Calculated properties

## rhombohedral AlLaO3, Al-site Ti (Ti_Al)
DD-RSH-CAM results
remark: less sure for a partly filled d or f shell; r2SCAN misplaces the host's 4f levels; the host's gap may be too wide; this method missed its lab check
E(0/+) - E_VBM: 4.55 eV
E_CBM - E(0/+): 1.87 eV
E(-/0) - E_VBM: 6.22 eV
E_CBM - E(-/0): 0.20 eV

## rutile TiO2, Ti-site Rh (Rh_Ti), total spin moment of 1 μB in the 0 charge state and 0 μB in the -1 charge state
HISS results
remark: depends on the cell's size; this method missed its lab check
E(-/0) - E_VBM: 1.53 eV
E_CBM - E(-/0): 2.62 eV

## β-Si3N4, Si-site Ge next to Si-site C (Ge_Si–C_Si), total spin moment of 1 μB in the -1 charge state and 0 μB in the -2 charge state
HISS results
remark: this method missed its lab check
E(2-/-) - E_VBM: 4.78 eV
E_CBM - E(2-/-): 1.84 eV

## baddeleyite-type HfO2, interstitial H next to Hf-site In (H_i–In_Hf), spin-polarized, total moment 1 μB at charge state -1 and 0 μB at charge state -2, not the lowest-energy structure but a metastable one at charge state -2
DFT-HSE06 results
remark: one charge is never the lowest (negative U); the pair isn't bound at some charges; one charge would lose its carrier to a band
E(2-/-) - E_VBM: 5.77 eV
E_CBM - E(2-/-): -0.05 eV

## 4H-SiC, interstitial H next to Si-site As (H_i–As_Si), Si k-site, spin moment 1 μB at q = +1, 0 μB at q = 0, not the ground-state structure at q = +1 but a metastable one
DD-r2SCAN results
remark: one charge is never the lowest (negative U)
E(0/+) - E_VBM: 0.78 eV
E_CBM - E(0/+): 2.73 eV

## monoclinic ZrO2 (P21/c), Y on Zr's site next to a vacancy of O, in its lowest form at each charge
DD-r2SCAN results
remark: its two charges lie on unlike sites or axes; not checked against measurements
E(0/+) - E_VBM: 4.20 eV
pressure derivative of the (+1/0) level position above the valence-band maximum: 0 meV/GPa
pressure coefficient of the (+1/0) transition level relative to the conduction band, as depth below the CBM: 2 meV/GPa

## fluorine substituting for selenium in a free-standing black-phosphorus-like puckered SnSe monolayer
dielectric-dependent range-separated hybrid r2SCAN results
remark: one charge is never the lowest in HSE06 (negative U); such values missed their lab check
E(0/+) - E_VBM: 1.48 eV
E_CBM - E(0/+): 0.71 eV
position of the +1/0 defect transition level relative to E_vac: -3.60 eV
E(-/0) - E_VBM: 1.25 eV
E_CBM - E(-/0): 0.94 eV
position of the 0/-1 defect transition level relative to E_vac: -3.83 eV

## wurtzite AlN (P63mc, No. 186), Al-site Re (Re_Al), total spin moment of 2 μB in the +2 charge state and 1 μB in the +1 charge state
DFT-r2SCAN results
remark: this method missed its lab check
E(+/2+) - E_VBM: 1.92 eV
E_CBM - E(+/2+): 2.98 eV

## bixbyite In2O3 (Ia-3, No. 206), In vacancy next to O-site F (V_In–F_O), In site with 6 O ligands, mean bond length 2.19 Å, net spin moment 1 μB when the charge is -1 and 0 μB when it is -2
DFT-r2SCAN results
remark: one charge is never the lowest (negative U); this method missed its lab check
E(2-/-) - E_VBM: 1.00 eV
E_CBM - E(2-/-): 0.67 eV

## Fe adsorbed on free-standing single-layer 2H-MoSe2
rev-vdW-DF2 results
remark: the same atoms are lower as another defect; such values missed their lab check
E(-/0) - E_VBM: 1.91 eV
E_CBM - E(-/0): -0.42 eV
position of the 0/-1 defect transition level relative to E_vac: -3.62 eV

## alpha-Al2O3 (R-3c), Si on Al's site next to Si on Al's site, in its lowest form at each charge
DFT-r2SCAN results
remark: the pair may not be bound; not checked against measurements
E(2-/2+) - E_VBM: 5.64 eV
pressure derivative of the (+2/-2) level position above the valence-band maximum: 40 meV/GPa
pressure coefficient of the (+2/-2) transition level relative to the conduction band, as depth below the CBM: 10 meV/GPa

## rhombohedral TiBaO3, Ba-site Mo (Mo_Ba)
r2SCAN with HSE06 band edges results
remark: a charge may not be stable; less sure for a partly filled d or f shell; the host's gap is unsure
E(+/2+) - E_VBM: 2.67 eV
E_CBM - E(+/2+): 1.29 eV

## zinc-blende CdTe, Cd-site C (C_Cd)
DFT-HSE06 results
remark: spin-orbit coupling matters here, and is left out; a charge may not be stable
E(+/2+) - E_VBM: 0.45 eV
E_CBM - E(+/2+): 1.13 eV
E(0/+) - E_VBM: 0.66 eV
E_CBM - E(0/+): 0.91 eV

## wurtzite CdSe (P63mc, No. 186), Cd-site vanadium
DD-RSH-CAM results
remark: spin-orbit coupling matters here, and is left out; less sure for a partly filled d or f shell; this method missed its lab check
E(0/+) - E_VBM: 1.26 eV
E_CBM - E(0/+): 0.85 eV

## interstitial Ir in amorphous La2Si2O7, averaged over the lowest-energy site in each cell
PBEsol on r2SCAN geometries results
remark: not checked against measurements; a learned potential made the glass
E(2+/3+) - E_VBM: 1.09 eV
E(+/2+) - E_VBM: 1.53 eV
E(-/+) - E_VBM: 2.49 eV

## an extra Co atom in amorphous Zn2SiO4, mean over cells' lowest sites
r2SCAN+rVV10 on r2SCAN geometries results
remark: not checked against measurements; a learned potential made the glass; charge or spin leaves the guest in some cells; inside a band
E(-/0) - E_VBM: 3.22 eV

## extra W atom at an interstitial site inside free-standing monolayer WSi2N4
DFT-HSE06 results
remark: the same atoms are lower as another defect; such values missed their lab check
E(0/+) - E_VBM: 0.50 eV
E_CBM - E(0/+): 2.13 eV
position of the +1/0 defect transition level relative to E_vac: -4.98 eV
E(-/0) - E_VBM: 2.28 eV
E_CBM - E(-/0): 0.36 eV
position of the 0/-1 defect transition level relative to E_vac: -3.21 eV

## zircon-type ZrSiO4, Zr-site Re (Re_Zr)
DD-RSH-CAM results
remark: spin-orbit coupling matters here, and is left out; less sure for a partly filled d or f shell
E(-/0) - E_VBM: 5.82 eV
E_CBM - E(-/0): 2.18 eV

## free-standing 2H-WSe2 ML with Ni at one W site and an H atom adsorbed beside it
DFT-HSE06 results
remark: such values missed their lab check
E(2-/-) - E_VBM: 2.30 eV
E_CBM - E(2-/-): -0.23 eV
position of the -1/-2 defect transition level relative to E_vac: -3.17 eV

## wurtzite GaN, Ga vacancy next to Ga-site Cd (V_Ga–Cd_Ga), spin-polarized, total moment 0 μB at charge state 0 and 1 μB at charge state -1, not the lowest-energy structure but a metastable one at charge state -1
DFT-HSE06 results
remark: the same atoms are lower as another defect
E(-/0) - E_VBM: 1.89 eV
E_CBM - E(-/0): 1.32 eV

## luzonite AlGa3As4, Al-site Re (Re_Al), ordered alloy
DD-RSH-CAM results
remark: spin-orbit coupling matters here, and is left out; less sure for a partly filled d or f shell
E(0/+) - E_VBM: 0.41 eV
E_CBM - E(0/+): 1.48 eV
E(-/0) - E_VBM: 1.70 eV
E_CBM - E(-/0): 0.19 eV

## cubic BAs, B-site Ge (Ge_B), total spin moment of 0 μB in the +1 charge state and 1 μB in the 0 charge state
DFT-HSE06 results
E(0/+) - E_VBM: 1.80 eV
E_CBM - E(0/+): 0.02 eV

## PbZrO3 (Pbam), interstitial Ag
r2SCAN with HSE06 band edges results
remark: a lower state may be missing; less sure for a partly filled d or f shell; the carriers may be the host's own; the host's gap is unsure
E(+/3+) - E_VBM: 0.78 eV
E_CBM - E(+/3+): 3.07 eV
E(-/+) - E_VBM: 3.31 eV
E_CBM - E(-/+): 0.55 eV

## zinc-blende AlSb, interstitial Li (Li_i)
r2SCAN+rVV10 with HSE06 band edges + a hydrogenic model with r2SCAN's band mass results
remark: a lower state may be missing; spin-orbit coupling matters here, and is left out
E(0/+) - E_VBM: 1.72 eV
E_CBM - E(0/+): 0.03 eV

## HfZrO4 (Pc), Sc on Hf's site next to Sc on Hf's site, an ordered alloy, in its lowest form at each charge
DFT-HSE06 results
remark: the pair may not be bound; not checked against measurements
E(2-/0) - E_VBM: 1.34 eV
pressure derivative of the (0/-2) level position above the valence-band maximum: -4 meV/GPa
pressure coefficient of the (0/-2) transition level relative to the conduction band, as depth below the CBM: 15 meV/GPa

## InAl3As4 (P-43m), interstitial Cr, an ordered alloy
DD-RSH-CAM results
remark: a lower state may be missing; a less sure level; may be too deep; less sure for a partly filled d or f shell; this method missed its lab check
E(0/+) - E_VBM: 2.21 eV
E_CBM - E(0/+): 0.04 eV

## Al7BN8 (Cm, No. 8), B-site Cr (Cr_B), ordered alloy
r2SCAN with HSE06 band edges results
remark: less sure for a partly filled d or f shell; a charge may not be stable; an unsure finite-size correction; the host's gap may be too narrow; this method missed its lab check
E(2+/3+) - E_VBM: 0.06 eV
E_CBM - E(2+/3+): 5.02 eV

## interstitial Ru impurity in hydrogenated silicon carbonitride dielectric (amorphous SiCN:H, [H] = 21 at.%), averaged over the lowest-energy site in each cell
DFT-r2SCAN results
remark: not checked against measurements; the glass is a bond-switching model; the guest binds to a flaw of the glass in some cells; charge or spin leaves the guest in some cells; an electronic state is unsure
E(-/0) - E_VBM: 1.65 eV

## B3 AlAs, Al-site Ge (Ge_Al), total spin moment of 0 μB in the +1 charge state and 1 μB in the 0 charge state
DFT-r2SCAN results
remark: this method missed its lab check
E(0/+) - E_VBM: 1.57 eV
E_CBM - E(0/+): 0.24 eV

## cubic Sc2O3, Sc-site Nb (Nb_Sc), substitutional site 8a, coordination number 6 with O ligands, mean bond length at the site 2.12 Å
G0W0@r2SCAN + r2SCAN relaxation energies results
remark: less sure for a partly filled d or f shell; the host's gap may be too narrow; not converged with the cell's size; not checked against measurements
E(+/2+) - E_VBM: 3.71 eV

## AlIn3As4 (P-43m, No. 215), In-site Au (Au_In), ordered alloy
r2SCAN+rVV10 with HSE06 band edges results
remark: spin-orbit coupling matters here, and is left out; less sure for a partly filled d or f shell; a charge may not be stable
E(2-/-) - E_VBM: 1.02 eV
E_CBM - E(2-/-): 0.02 eV

## galena (PbS), interstitial W (W_i)
DFT-HSE06 results
remark: a lower state may be missing; spin-orbit coupling matters here, and is left out; less sure for a partly filled d or f shell; this method missed its lab check
E(3+/4+) - E_VBM: 0.72 eV
E_CBM - E(3+/4+): 0.08 eV